Simulation summary

Compound & Space group & Case & Method & Remark & Result \\
\hline
reaction Mo(PhMe)2(g) + 20/3 (CH3)2NNH2(g) → Mo(s) + 20/3 CH3NCH2(g) + 20/3 HCN(g) + 22/3 CH4(g) & - & - & optB88-vdW//rev-vdW-DF2 & this method missed its lab check, putting depositions too far uphill & electronic reaction energy 3.40 eV; reaction free energy with each gas at 1 bar (200 °C) -8.23 eV; reaction free energy with each gas at 1 bar (300 °C) -10.34 eV; reaction free energy with each gas at 1 bar (400 °C) -12.44 eV \\
heavily Sn-doped InAlP2 (P-4m2) with 6.25% substitution on the In sublattice (6.8×10²⁰ cm⁻³) & - & ordered alloy, periodic dopants in charge state q = 0, undoped lattice parameters from r2SCAN, w/o SOC & r²SCAN & not checked against measurements; its carriers are neither clearly free nor bound & share of the conduction band edge on Sn 6.1 %; spin splitting of the conduction band edge (minority minus majority) 0.011 eV \\
non-crystalline In–Ga–Zn oxide with [In]:[Ga]:[Zn] = 2:3:1 & - & O atom (neighbours Ga at 1.84 Å (which has 4 O), Ga at 1.86 Å (4 O), Zn at 2.01 Å (5 O)), sample 3, generated by quenching, no defect introduced, smeared by 1 eV, energy axis anchored to the peak position measured for ZnO & r2SCAN with half a core hole & such values missed their lab check; a learned potential made the glass & onset of the O K-edge absorption (where the cross-section reaches 0.25 Mb) 532.54 eV; centroid of the O K-edge absorption (over 528 to 548 eV) 539.28 eV; peak energy of the O K-edge absorption (1st of 2 peaks) 535.1 eV; peak energy of the O K-edge absorption (2nd of 2 peaks) 538.5 eV \\
AlN & - & Hf at the Al position adjacent to Si at the Al position, charge +1, spin 1/2, about C1 symmetry, nucleus: Al with 4 N at 1.86 to 1.94 Å, 2.94 Å from the atom with the most spin & r2SCAN on HSE06 geometries & sensitive to the k-mesh & quadrupole coupling eQVzz/h of ²⁷Al 5.90 MHz; net spin on the atom (in its Voronoi cell) 0.060 electrons \\
initially bare In0.5Ga0.5As(110), after adsorbing 16.5 Cl per nm² & - & removal of one surface atom as GaCl3(g), 1.46 nm² cell & HSE06//r2SCAN+rVV10 & not checked against measurements; a rebuilt layer, which a real surface needn't reach; an upper bound; the alloy is an ordered stand-in & removal energy (at the easiest site found, with any ligands taken from the surface) 0.16 eV \\
monoclinic ZrO2(-111) hydroxylated to 4.5 bridged OH groups/nm² & - & B atom (bonded to 3 Cl, and to O of the surface) of intact adsorbed BCl3, areal coverage of 0.75 per square nanometer & r2SCAN ΔSCF on r2SCAN+rVV10 geometries & its lab check passed, but had no case like this; a bond of the surface opens & core-level B 1s binding energy (from the vacuum level of the adsorbate-free surface, calibrated to one measured line) 197.98 eV \\
near-interface Si vacancy bearing 3 H atoms in the Si3N4/Si(001) stack & - & 1.2 Å on the silicon side of interface no. 1 & HISS & one site in one model; shallow levels aren't counted; a nearby site is lower; a lower state of another sort isn't counted; includes a wider rearrangement of the stack; its depth differs with its charge & stable charge with the Fermi level at the VBM of Si 1 e; stable charge with the Fermi level at the CBM of Si -1 e \\
SiH2I2(a) → SiH2I(a) + I(a) on CoSi2(110)-Co/Si & - & - & harmonic transition-state theory on RPBE//rev-vdW-DF2 & it probably has a faster way to split & log10 of the forward rate constant in s⁻¹ (200 °C) 9.1; log10 of the forward rate constant in s⁻¹ (300 °C) 9.7; log10 of the forward rate constant in s⁻¹ (400 °C) 10.2; log10 of the backward rate constant in s⁻¹ (300 °C, per site at unit coverages) 0.9; log10 of the reaction probability per collision from the gas (300 °C) -8.0 \\
O-vacancy–2H complex near the interface of a HfO2 overlayer on Si(001) & - & in amorphous HfO2, 6.5 Å from interface 1, where the upper (001) face of Si meets HfO2 & HSE & one site in one model; a lower structure may be missing; not checked against measurements & binding energy (positive if bound) relative to 2 separate atoms of interstitial H 6.9 Å into the amorphous HfO2 (Fermi level at the VBM of Si) -0.53 eV; binding energy (positive if bound) relative to 2 separate atoms of interstitial H 6.9 Å into the amorphous HfO2 (Fermi level at mid-gap of Si) 0.60 eV \\
β-Si3N4(10-10) with NH2 and NH coverages of 4.5 and 4.5 nm⁻² & - & band of the wag of NH2 bonded to Si (mixed with the bend of NH bonded to Hf and Si; motion of the slab's own bonds; the lower in wavenumber of 2 such; one mode per cell) at the reacting site after the step N-H* + HfCl4 → N-HfCl3* + HCl, simulation cell of 1.3 nm² & GGA-PBEsol & not checked against measurements; the product may have lower forms & infrared intensity (per cell, field normal to the surface) 5.9 km/mol \\
(110) face of Si with one Si–H bond per top-layer atom & - & ordered monolayer of the alkene C8H8 (Si-H* + R-CH=CH2 → Si-CH2CH2R*, R = phenyl), 4.79 × 10¹⁴ molecules/cm², 2 per cell & BEEF-vdW on rev-vdW-DF2 geometries & not checked against measurements & reaction energy per molecule (from the uncoated surface and the gas, negative if favourable) -1.17 eV \\
Ta-vacancy diffusion along the (10-12) twin boundary in WC-type TaN & - & - & r²SCAN & not checked against measurements; the defect probably lies lower away from the boundary & migration barrier (along [1-210]) 2.50 eV; migration barrier (along [10-1-1]) 3.44 eV; migration barrier in the easiest direction minus the bulk's 0.45 eV; migration barrier in the easiest direction minus the bulk's, plus the segregation energy -0.21 eV \\
Ni2Si & Pnma, #62 & Cr in an interstitial position & r²SCAN & not checked against measurements; it pushes an atom of Ni off its site & solution energy (against bulk Cr) 3.75 eV \\
La2Si2O7 in the amorphous state & - & reaction La-O + H2S → La-SH + H-O of one molecule with one La-O bond, attack at La 9-fold coordinated by O, leaving O 3-fold coordinated by La at 95° and 138° to the reacting bond, one 2.64 Å bond chosen for low TS and product energies & PBE0-D3(BJ) on r2SCAN+rVV10 geometries & not checked against measurements; a learned potential made the glass; other bonds change too; the search is unsure in glasses with a metal & energy of the molecule beside the bond before it reacts (relative to the free gas and the empty glass) -0.73 eV \\
rock-salt SrO with 4 Mg for Sr in 16 formula units & - & one quasi-random cell, stress-free & r2SCAN+rVV10 & not checked against measurements & energy relative to 0.75 rock-salt SrO + 0.25 rock-salt MgO 319.5 meV per formula unit \\
the reaction TiO(CH3CH(CH3)O)3* → Ti(CH3CH(CH3)O)3* + O* on N/Ti-terminated TiN(100) & - & - & RPBE//rev-vdW-DF2 & - & activation barrier from the adsorbed reactant 2.06 eV \\
Si-N bond-breaking reaction in wet etching of silicon nitride by aqueous H3PO4 plus H3O⁺ (cluster model Si(NH2)(OH)2-NH2) & - & associative route in 1 M pre-associated etchant with 3 extra explicit solvent waters & ωB97M-V/C-PCM//B3LYP-D4 & this method missed its lab check; the change with temperature is unreliable; ωB97M-V's Si-N barriers are far below those from measured etch rates & log10 of the Eyring rate per bond in s⁻¹ (80 °C, 1 mol/L of preassociated etchant) 8.8; log10 of the Eyring rate per bond in s⁻¹ (160 °C, 1 mol/L of preassociated etchant) 9.8 \\
quartz (SiO2) & P3_221, #154 & Re at the Si position, charge 0, spin 1/2, about C2 symmetry, nucleus: Si with 4 O at 1.61 to 1.62 Å, 3.11 Å from the atom with the most spin, mean of 2 alike & HSE & the isotropic part lacks core polarization & isotropic ²⁹Si hyperfine coupling a -20.9 MHz; axial ²⁹Si hyperfine coupling b (A∥ = a + 2b) -1.79 MHz \\
gaseous GaMe(OSiH3) & - & name: methyl(siloxo)gallium & G0W0@ωB97X-D3(BJ)//ωB97X-D3(BJ) & not checked against measurements & binding energy of occupied level 1 (counted from the highest, with levels of like energy grouped) 8.0 eV; binding energy of occupied level 2 (counted from the highest, with levels of like energy grouped) 11.1 eV; binding energy of occupied level 3 (counted from the highest, with levels of like energy grouped) 11.4 eV; binding energy of occupied level 4 (counted from the highest, with levels of like energy grouped) 11.5 eV; binding energy of occupied level 5 (counted from the highest, with levels of like energy grouped) 12.2 eV; binding energy of occupied level 6 (counted from the highest, with levels of like energy grouped) 13.2 eV \\
solid Al2(tBu)4(C2H5N2)(NH2) (C2H5N2 has SMILES C=N[N-]C) & - & molecular solid crystallizing in P21/c, primitive cell containing 4 formula units & rev-vdW-DF2 & - & mean Al-N bond length 1.962 Å; mean Al-C bond length 2.018 Å; shortest intermolecular C-H contact 2.75 Å; shortest intermolecular H-H contact 2.19 Å; shortest intermolecular C-C contact 3.56 Å \\
amorphous Ga-Zn-O with Ga:Zn = 1:5 & - & H atom (neighbours Ga at 1.61 Å (which has 3 O), Zn at 1.92 Å (3 O); nearest O at 2.77 and 2.78 Å) at an O vacancy holding one H (charge 0; as H on metal; the missing O was bonded to 2 Ga and 1 Zn; nearest metals Ga at 1.7 Å, Zn at 2.0 Å, Ga at 2.9 Å, Zn at 3.0 Å and Zn at 3.3 Å) & LAK on r2SCAN geometries & not checked against measurements; a learned potential made the glass; it may ionize in a larger cell; this form is never the stable one in HSE06 & isotropic ¹H hyperfine coupling 19.6 MHz; principal ¹H hyperfine value (smallest in size) 17.8 MHz; principal ¹H hyperfine value (middle in size) 18.0 MHz; principal ¹H hyperfine value (largest in size) 23.1 MHz \\
theta-Al2O3 & C2/m & Mg on Al's site next to a vacancy of Al, charge -1, spin 3/2, on the Al site with 4 O at a mean 1.77 Å and the Al site with 6 O at a mean 1.93 Å, about Cs symmetry, nucleus: Mg with 6 O at 1.99 to 2.15 Å, part of the defect, 3.56 Å from the atom with the most spin & HSE & the ground state is unsure; the isotropic part lacks core polarization & principal ²⁵Mg hyperfine value (smallest in size) 0.15 MHz; principal ²⁵Mg hyperfine value (middle in size) 0.28 MHz; principal ²⁵Mg hyperfine value (largest in size) 0.41 MHz \\
reaction SiH2Cl2* → SiH2Cl* + Cl* on Si-terminated PtSi(011) (axes b < a < c) precovered with 3.8 CH3 per nm² & - & A = 1.58 nm² & optB88-vdW//rev-vdW-DF2 & not checked against measurements & reaction energy (each species adsorbed separately) -1.35 eV \\
(100)-oriented Ge slab with a 2×1 reconstruction and every dimer atom singly terminated by Cl & - & one impact of a neutral 25 eV Ar atom, normal incidence, aimed 0.1 Å from the highest atom (Cl), path passing 0.10 Å from Cl 2.0 Å above the top and 0.69 Å from Ge at the top, slab at 0 K, depth below the host's highest atom (negative above) & r2SCAN molecular dynamics & one trajectory, not a mean & distance from the projectile to its nearest atom (at 70.6 fs) 3.91 Å; distance from the projectile to its nearest atom (at 99.7 fs) 3.94 Å; distance from the projectile to its nearest atom (at 129.7 fs) 4.05 Å \\